Simulation summary

With rVV10, we obtain for monoclinic ordered Sn0.6Ge0.4Se2 (space group C2/m, #12) a cell volume per atom of 26 Å³ per atom.
With MACE-MPA-0 (machine-learned potential), we obtain for tetragonal KAuSeS (space group I4/m, #87) a cell volume per atom of 29 Å³ per atom.
Calculations on orthorhombic HfCoSi (space group Pnma, #62) with r2SCAN yield a cell volume per atom of 14 Å³ per atom.
With BEEF-vdW, we obtain for orthorhombic La3Pt3InGa2 (space group Amm2, #38) a cell volume per atom of 23 Å³ per atom.
Calculations on tetragonal MgRh2Ni (space group I-4m2, #119) with PBEsol yield a cell volume per atom of 13 Å³ per atom.
Calculations on tetragonal YLuCu4O8 (space group I-4, #82) with MACE-MPA-0 (machine-learned potential) yield a cell volume per atom of 11 Å³ per atom.
With r2SCAN, we obtain for orthorhombic MoW2Pt6Cu3 (space group Cmmm, #65) a cell volume per atom of 14 Å³ per atom.
With r2SCAN, we obtain for monoclinic ordered AlP0.6As0.4 (space group Cm, #8) a cell volume per atom of 21 Å³ per atom.
Calculations on orthorhombic NbTaW7 (space group Fmm2, #42) with MACE-MPA-0 (machine-learned potential) yield a cell volume per atom of 16 Å³ per atom.
Calculations on Cd2HgO3 (space group R-3m) with r2SCAN yield a cell volume per atom of 15 Å³ per atom.
With AM05, we obtain for PbBi2O6 (space group P-31m) a cell volume per atom of 16 Å³ per atom.
With PBEsol, we obtain for Zr3VO (space group Cmcm) a cell volume per atom of 17 Å³ per atom.
Calculations on Rh4CuNiAl6 (space group C2/m) with r²SCAN+rVV10 yield a cell volume per atom of 13 Å³ per atom.
Calculations on monoclinic ScAg3As2O8 (space group C2/m, #12) with HSE06 yield a cell volume per atom of 14 Å³ per atom.
With HSE06, we obtain for Bi3As5Se12 (space group Pm) a cell volume per atom of 29 Å³ per atom.
With PET-OMat-S (machine-learned potential), we obtain for orthorhombic Ta3W3Mo2 (space group Immm, #71) a cell volume per atom of 17 Å³ per atom.
Calculations on tetragonal Ir4CuAl5 (space group P4/mmm, #123) with PBEsol yield a cell volume per atom of 13 Å³ per atom.
Calculations on orthorhombic ordered Hf0.25Ti0.75N (space group Pmmm, #47) with PBEsol yield a cell volume per atom of 10 Å³ per atom.
Calculations on AgCu3In (space group P-1) with PBEsol yield a cell volume per atom of 15 Å³ per atom.
With PBEsol, we obtain for AgAu2VSe4 (space group P-42m) a cell volume per atom of 27 Å³ per atom.
With r2SCAN, we obtain for tetragonal RbKZrCl6 (space group I-4, #82) a cell volume per atom of 29 Å³ per atom.
Calculations on monoclinic Cs2PtTe2 (space group C2/m, #12) with HSE06 yield a cell volume per atom of 39 Å³ per atom.
With PET-MAD-S 1.6+D3(BJ) (machine-learned potential), we obtain for monoclinic SrSiF (space group C2/m, #12) a cell volume per atom of 20 Å³ per atom.
Calculations on Ni8Cu (space group I4/mmm) with PET-OMat-S (machine-learned potential) yield a cell volume per atom of 11 Å³ per atom.